First-principles data

compound & symmetry & functional & remark & energy of mixing from Ba4Al and Ba4Zn in the I4/m structure [meV/atom] \\
\hline
Zn$_{2}$AlBa$_{12}$ & I4/m & r²SCAN+SOC & doubtful: it includes the strain energy of another functional's geometry & -2.031 \\